Calculated properties

Task: estimate the DFT (PBE) result for Hf2TiMoSi2 in P21/m (+1.2% biaxial strain in the (010) plane).
Answer: volume per atom 17.2 Å³/atom

Q: What does SCAN give for MgZn4O5 in I-4m2, #119 (P = 2.5 GPa)?
A: The electron effective mass is 0.23 m₀.

Q: What does vdW-DF give for Hf7CN6 in R-3m, #166 (-1% equibiaxial strain in (0001))?
A: The density of states within about 0.4 eV of the Fermi energy is 0.277 states/eV per atom.

Q: What does PBE+D3 give for Ag2FBr in P4/nmm, #129?
A: The frequency of the lowest Γ-point optical mode (negative values denote imaginary frequencies) is 16.95 cm⁻¹.